Calculated properties

DD-RSH-CAM with spin-orbit coupling run on NaSn2F5 (P42/nbc) finished: theoretical minimum direct energy gap less the fundamental gap with the dielectric-dependent range-separated hybrid DD-RSH-CAM = 0.00 eV
DD-RSH-CAM with spin-orbit coupling run on ordered Mg₀.₂₅Zn₀.₇₅Se (P4̄3m, #215) finished: theoretical minimum direct energy gap less the fundamental gap with the dielectric-dependent range-separated hybrid DD-RSH-CAM = 0.00 eV